Computed values

According to TPSS, monoclinic Ba2Bi2O2TeS2 (space group C2/m) (remark: doubtful: it includes the strain energy of another functional's geometry) has an energy of mixing ΔE_mix (reference states: Ba2Bi2O2S3 and Ba2Bi2O2Te3, both in space group C2/m) of 29.56 meV atom⁻¹.